TmAgSn intermetallic (P-62m, no. 189)
functional: DFT-r2SCAN
remark: 4f moments left out
magnetic moment per atom: 0.00 μ_B/atom

Cs2GeV2O8 (P-3)
functional: DFT-HSE06
theoretical energy band gap: 4.79 eV

LiSeH (Cc)
functional: r2SCAN+rVV10
mass density: 2.70 g/cc
E_compound − E_competing phases: -14 meV atom⁻¹
cohesive energy: 2.95 eV/atom

sodium zinc phosphide (NaZn4P3) (R-3m, no. 166)
functional: DFT-r2SCAN
hole effective mass in the heaviest direction: 2.43 m₀
separation ΔE between the top valence band and the next lower band at the hole band edge: 0.00 eV
minimum energy separation to the next conduction band for states near the CBM: 0.93 eV
closest approach in energy of the top valence band to the next lower band around the VBM: 0.00 eV
electron Fermi surface complexity factor: 12.2